## AgTl₂Rb₃Cl₆ (space group C2/m)
r2SCAN+rVV10 shifted to the HSE06 gap results
refractive index at 589 nm nearly normal to the ab plane: 1.81
refractive index at 589 nm for light polarized at 3° to a: 1.84
refractive index along the b axis at 589 nm: 1.84

## AlGa₃Au₄Sr₂ (space group P4̄m2)
DFT (r2SCAN) results
plasma frequency: 5.06 eV
RMS Fermi velocity: 7.19 ×10⁵ m/s
figure of merit ρ0λ: 14.2 ×10⁻¹⁶ Ω m²
minimum plasma frequency: 3.65 eV
max. plasma freq.: 5.64 eV
product of resistivity and electron mean free path along the most favourable axis: 11.2 ×10⁻¹⁶ Ω m²

## FeTa₃Zr₂ (space group P6₃/mmc)
DFT (r2SCAN) results
size of the Ta NMR quadrupolar coupling CQ: 821 MHz
highest zero-field quadrupole resonance frequency of the Ta nuclei: 157 MHz
principal component of the electric field gradient at the iron site: -2.38 ×10²¹ V/m²
Fe-site field-gradient asymmetry parameter: 0.00

## Al₂Rh₂Mg (space group P4/mbm)
DFT (r2SCAN) results
elastic stiffness C11: 207 GPa
elastic stiffness C12: 168 GPa
elastic stiffness C13: 70.4 GPa
elastic stiffness C33: 358 GPa
elastic stiffness C44: 78.2 GPa
elastic stiffness C66: 55.8 GPa

## C₁₂H₈MnN₆O₅ (space group P1̄)
r2SCAN+rVV10 results
Pugh's ductility index (B/G): 2.15
P-wave velocity VP: 5.19 km/s
transverse sound velocity: 2.78 km/s
average elastic wave velocity vm: 3.11 km/s
Debye temperature: 432 K
minimum lattice thermal conductivity κ_min: 1.3 W m⁻¹ K⁻¹

## PuGaF₆ (space group Fm3̄m)
r2SCAN+U results
magnitude of the Pu spin magnetic moment with spin-orbit coupling: 4.24 Bohr magnetons
total spin moment (SOC included): 4.85 μB per formula unit

## Cd₃K₂Cl₈ (space group C2/m)
r2SCAN+rVV10 results
Cd–Cl nearest-neighbor distance: 2.59 Å
K–Cl nearest-neighbor distance: 3.05 Å

## ScC (space group Pnma)
DFT (r2SCAN) results
wavelength at the reflectance minimum: 440 nm
reflectivity at the dip wavelength: 27 %